| Compound | Space group | System | measured | Theory | Remark | Workfunction [eV] |
|---|---|---|---|---|---|---|
| Si5C2Ge3 | Cm | (010) surface, 5.3 Å film | - | r²SCAN | doubtful: the cell's symmetry or starting geometry may have kept it from a lower structure | 5.2 |
| orthorhombic Co3Ag(100) surface | Pmmn, no. 59 | 4.1 Å film | - | PBE | - | 4.7 |
| Li2GaPTe | P4/mmm | (110) surface, 10.1 Å film | - | LDA | - | 4.8 |
| rutile ruthenium(IV) oxide(100) surface | - | 6.7 Å film | RuO2 (tetragonal, P42/mnm): work function 5.2 eV | PBEsol | - | 5.6 |
| monoclinic Si4CGe3(010) surface | Cm, no. 8 | 5.5 Å film | - | PBEsol | - | 5.1 |
| WMoN2 | P-6m2 | (11-20) surface, 7.1 Å film | - | r2SCAN+rVV10 | - | 4.5 |
| tetragonal LaRhSi3(100) surface | I4mm, no. 107 | 4.3 Å film | - | PBE | - | 4.1 |
| Cu2Sb-type manganese aluminum germanide(001) surface | - | 5.8 Å film | - | PBEsol | - | 4.7 |
| 1T-chromium ditelluride | - | nanosheet, 4 layers | - | RPBE | - | 5.0 |
| monoclinic WMoIn2As2(100) surface | C2/m, no. 12 | 14.0 Å film | - | PBE | - | 4.1 |
| AgIn | - | (100)-oriented slab, about 7 Å thick (on the ordered crystal's own axes), with Bi for the outermost In | - | rev-vdW-DF2 | doubtful: this method may have relaxed the cell to another structure than the given one | 4.5 |
| hexagonal barium disilicide(11-20) surface | P6/mmm, no. 191 | 4.1 Å film | - | PBE | - | 3.3 |
| WC-type VN | P-6m2 | (11-20) surface, 5.4 Å film | VN (Fm-3m): work function 2.75 eV (thermionic emission) | PBEsol | - | 4.1 |
| rhombohedral CoNiSi4(11-20) surface | R-3m, no. 166 | 3.8 Å film | - | PBE | - | 4.7 |
| niobium monocarbide | - | (001)-oriented slab, about 11 Å thick, with Ti for the outermost Nb | - | PBE | - | 3.9 |
| ScVMnCo | P4mm | (110) surface, 8.3 Å film | - | PBEsol | doubtful | 4.1 |